DFT results

## Cd5S2Se2Te (Imm2), (100) surface, 6.4 Å film
r2SCAN results
conduction band minimum below the vacuum level: 3.85 eV

## hexagonal BiPd (P6_3/mmc, no. 194)
PBEsol results
average DOS within approximately ±0.4 eV of the Fermi level: 0.478 states/eV per atom

## tetragonal MoO3 (P4/nmm, no. 129)
SevenNet-0 (machine-learned potential) results
highest Gamma-point phonon wavenumber of the calculated cell: 923.1 1/cm

## triclinic ordered Sb2Se1.5Te1.5 (P-1, no. 2), Sb_Te^{×} (3-fold site), pure-element reservoirs, 30-atom supercell
PBE+D3(BJ) results
E_form: 0.59 eV

## C11b Hf2Cu, (100) face, film thickness 7.8 Å
r2SCAN results
remark: doubtful: it includes the strain energy of another functional's geometry
surface formation energy: 2.26 J/m^2

## Bi2Te2Se, two-dimensional (2D) nanosheet
HSE06@PBE results
remark: doubtful
conduction band minimum below the vacuum level: 4.23 eV

## cubic BeCo2Si (Fm-3m, no. 225), (110) face, film thickness 3.8 Å
PBEsol results
average DOS within approximately ±0.2 eV of the Fermi level: 0.943 states/eV per atom

## rhombohedral ordered SnSe0.5Te0.5 (R-3m, no. 166), (11-20) face, film thickness 4.3 Å
PBEsol results
computed minimum direct band gap: 1.114 eV

## Zr3Al (Pm-3m)
BLYP results
average DOS within approximately ±0.2 eV of the Fermi level: 0.753 states/eV per atom

## ZrN, film with its surfaces parallel to the (10-10) planes, t ≈ 8 Å, outermost Zr atoms replaced with Ta
PBE results
mean NN distance: 2.204 Å
thickness excluding van der Waals radii: 6.662 Å
nearest-neighbour distance from a substitution site to the rest of the slab: 2.135 Å

## FeB, (001) film, about 8 Å thick, with Ni for the outermost Fe
PBE results
average DOS within approximately ±0.2 eV of the Fermi level: 0.576 states/eV per atom
spin polarization around the Fermi energy: -28.02 %
largest on-site spin moment: 1.914 μ_B

## tetragonal SrAg2As2 (P4/nmm, no. 129), (100) face, film thickness 6.6 Å
LDA results
average DOS within approximately ±0.2 eV of the Fermi level: 0.494 states/eV per atom